According to r2SCAN, a single interstitial Tl atom in a-Si3N4 (energetically preferred site of each cell, arithmetic mean over cells) (remark: not checked against measurements; a learned potential made the glass; charge or spin leaves the guest in some cells; the guest binds to a flaw of the glass in some cells; inside a band) has a transition level ε(+2/+3) measured from the VBM of -0.34 eV.